Simulation summary

a 6-layer stack of BN in Ab Bc Ca Ab Bc Ab stacking (sites lettered from the bottom, anions in capitals) was studied in HSE06 on r2SCAN+rVV10 geometries (remark: not checked against measurements), where its difference in mean electrostatic potential at the atomic sites (layer 2 minus layer 1, counted from the bottom) equals 134.5 mV, its difference in mean electrostatic potential at the atomic sites (layer 3 minus layer 2, counted from the bottom) equals 119.5 mV, its difference in mean electrostatic potential at the atomic sites (layer 4 minus layer 3, counted from the bottom) equals 118.4 mV, its difference in mean electrostatic potential at the atomic sites (layer 5 minus layer 4, counted from the bottom) equals 113.0 mV and its difference in mean electrostatic potential at the atomic sites (layer 6 minus layer 5, counted from the bottom) equals -130.7 mV.